{"compound": "Hf4CoN2", "space_group": "Cmcm", "method": "r²SCAN", "ratio of the second-greatest to the greatest of the three principal plasma energies": 0.75, "share of sunlight that a flat surface absorbs [%]": 49, "transmittance of daylight through a film 10 nm thick [%]": 30, "plasmonic quality −ε1/ε2 at 633 nm": 0.00, "reflectance at 633 nm [%]": 45, "contrast of the reflectance between polarisations at 633 nm [points]": 4}
{"compound": "W3B2", "space_group": "I4_1/amd", "method": "r²SCAN", "bulk modulus [GPa]": 350}
{"compound": "Ba2InO", "space_group": "Cmcm", "method": "HSE06", "calculated band gap [eV]": 0.00}
{"compound": "Ti2PtGa", "space_group": "I4/mmm", "system": "(312) surface", "method": "r²SCAN", "surface energy [J/m²]": 1.85}
{"compound": "Ni2ZrGe", "space_group": "P6_3/mmc", "method": "r²SCAN", "remark": "the magnetic order is undecided", "largest atomic moment [μB]": 0.12, "magnetisation [T]": 0.05, "size of the spin polarisation at Fermi level [%]": 34, "lead of parallel spins over the best other order [meV per magnetic atom]": 1}
{"compound": "CaCoRuO5", "space_group": "P-1", "method": "r²SCAN", "bulk modulus [GPa]": 129}
{"compound": "La6FeTl2", "space_group": "P-62m", "method": "r²SCAN+rVV10", "largest atomic moment [μB]": 2.64, "magnetisation [T]": 0.00, "size of the spin polarisation at Fermi level [%]": 0.00, "lead of parallel spins over the best other order [meV per magnetic atom]": -234}
{"compound": "ZnSiAsP", "space_group": "Cc", "system": "(221) surface", "method": "r²SCAN", "surface energy [J/m²]": 0.91}